DFT results

formula; space group; theory; reflectance dip wavelength [nm]; reflectivity at the dip [%]
CuIn2; C2/c; DFT (r2SCAN); 690; 77